Compound, Space group, System, Method, Volume per atom [A^3/atom]
orthorhombic In3Al2P3As2, "Imm2, no. 44", -1% (001) biaxial strain, GFN1-xTB (tight binding), 24
orthorhombic Zr3Ga, "Pmmn, no. 59", -, PET-OMAD-S (machine-learned potential), 20